{"compound": "Cu3AuTiSe4", "space_group": "#215", "method": "r2SCAN+rVV10", "E_f [eV atom⁻¹]": -0.46}
{"compound": "ScTh2SiN5", "space_group": "#74", "method": "r2SCAN meta-GGA", "E_f [eV atom⁻¹]": -1.68}